DFT results

r2SCAN+rVV10 run on amorphous Al2O3 surface with an OH density of 7.2 nm⁻², reaction Mo(CO)6 → Mo(CO)5* + CO at a full inhibitor layer of (dimethylamino)dimethyl(octyl)silane (bound by SiMe2(nOct)(NMe2) + H* → SiC10H23* + C2H7N; 2.7 per nm²), less one molecule per cell,, 1.11 nm² cell (remark: an unconfirmed saddle; one patch of a glass that a learned potential made; the slab has a lower form) finished: Mo–O distance between the reacting atoms in the transition state = 2.74 angstrom, Mo–C distance between the reacting atoms in the transition state = 2.68 angstrom
r2SCAN+rVV10 run on amorphous SiO2 surface with an OH density of 4.1 nm⁻², reaction [CH3O3S]* + Mo(CO)6 → [CH3O3S]Mo(CO)5* + CO at a full inhibitor layer of methanesulfonic acid (bound by MeSO3H + OH* → CH3SO3* + H2O; 3.4 per nm²), 1.45 nm² cell (remark: one patch of a glass that a learned potential made; the slab has a lower form) finished: Mo–O distance between the reacting atoms in the transition state = 2.84 angstrom, Mo–C distance between the reacting atoms in the transition state = 2.93 angstrom